DFT results

- zinc-blende GaAs (F-43m), O on As's site next to Sn on Ga's site, charge +1, spin 1/2, about C3v symmetry, nucleus: As with 3 Ga at 2.46 to 2.47 Å and 1 Sn at 2.61 Å, 2.61 Å from the atom with the most spin, mean of 3 alike: r²SCAN on HSE06 geometries (remark: this charge is never the stable one) ⁷⁵As NQCC 63.3 MHz, integrated spin magnetization in the atom's Voronoi volume 0.082 electrons